BaMnTcO$_6$ (space group P312)
functional: r2SCAN+U
Néel temperature: 64 K
MFA critical temperature T$_c$: 153 K
Weiss temperature: 46 K
magnon bandwidth W: 117 meV
spin-wave velocity along the fastest direction: 1.4 km/s
smallest spin wave velocity: 0.67 km/s

Sr$_6$Bi$_3$O$_2$ (space group I4/mmm)
functional: r2SCAN+rVV10
imaginary part of the interband dielectric function at 0.5 eV: 19
imaginary part of the interband dielectric function at 0.75 eV: 7.5
imaginary part of the interband dielectric function at 1 eV: 2.1
imaginary part of the interband dielectric function at 1.25 eV: 0.67
imaginary part of the interband dielectric function at 1.5 eV: 0.36
imaginary part of the interband dielectric function at 2 eV: 0.25

La$_2$MnRu$_2$ (space group Immm)
functional: r2SCAN meta-GGA
Ru 4d PDOS per atom integrated over occupied states: 7.5
barycentre of the filled part of the Ru 4d band referenced to the Fermi energy: -1.77 eV

Sr$_2$Mn$_2$O$_5$ (space group Pbam)
functional: r2SCAN+U shifted to the HSE06 gap
long-wavelength refractive index: 2.18
high-frequency dielectric constant: 4.77
refractive index at a wavelength of 589 nm: 2.30
Δn (long-wavelength limit): 0.031
birefringence value (Δn) at λ = 589 nm: 0.070
Abbe number: 12

RbGa$_7$ (space group R$\bar{3}$m)
functional: r2SCAN meta-GGA
formation enthalpy: -0.15 eV/atom

LaYTeO6 (space group P-31c)
functional: r2SCAN meta-GGA
Te 5s PDOS per atom integrated over occupied states: 0.7
band center ε_5s − E$_{VBM}$ of occupied Te states: -8.57 eV
Te 5p PDOS per atom integrated over occupied states: 1.2
band center ε_5p − E$_{VBM}$ of occupied Te states: -4.73 eV
O 2p PDOS per atom integrated over occupied states: 4.9
band center ε_2p − E$_{VBM}$ of occupied O states: -1.75 eV

Pd$_3$PtAl$_4$ (space group R3)
functional: r2SCAN meta-GGA
d$_{NN}$(Pt–Al): 2.55 Å
d$_{NN}$(Pd–Al): 2.57 Å

lanthanum pyrosilicate (space group C2/m)
functional: r2SCAN + spin-orbit coupling
spin splitting of the valence band: 0.00 meV
valence-band linear Rashba/Dresselhaus spin-splitting coefficient: 0.00 eV Å
conduction-electron spin splitting: 0.00 meV
coefficient α of the linear-in-k spin splitting in the conduction band: 0.00 eV Å

YRuIr (space group Imma)
functional: r2SCAN meta-GGA
magnetic moment at the Y site: -0.03 Bohr magnetons
magnetic moment at the Ru site: 0.26 Bohr magnetons
magnetic moment at the Ir site: 0.11 Bohr magnetons

CaRh$_2$P$_2$ (space group I4/mmm)
functional: r2SCAN meta-GGA
ħω_p: 2.99 eV
Fermi-surface rms average of v$_F$: 2.87 ×10⁵ m/s
resistivity–mean free path product (ρλ): 20.4 ×10⁻¹⁶ Ω m²
minimum unscreened plasma frequency: 2.42 eV
largest principal value of ω$_p$: 3.89 eV
ρ$_{0λ}$ along the best axis: 13.0 ×10⁻¹⁶ Ω m²

AgCoCl3 (space group C2/c)
functional: r2SCAN+U+rVV10
magnetic moment: 0.00 Bohr magnetons per atom

Cu$_3$V$_4$O$_{12}$ (space group Cm)
functional: r2SCAN+U
magnetic moment: 0.05 Bohr magnetons per atom